DFT results

| crystal | case | functional | remark | activation barrier from the adsorbed reactant [eV] |
|---|---|---|---|---|
| H2O* → OH* + H* on Mo(110) precovered with 4.5 N(CH3)2/nm² | 1.12 nm² cell | RPBE//rev-vdW-DF2 | the layer rearranges into a higher form than its reference, and a lower one may exist; the reactant is unbound in this method, so this means little | 0.61 |
| the reaction CF3CO* → CCF3* + O* on Ir(100) | - | optB88-vdW//rev-vdW-DF2 | the same calculation in rev-vdW-DF2 missed its lab check | 0.60 |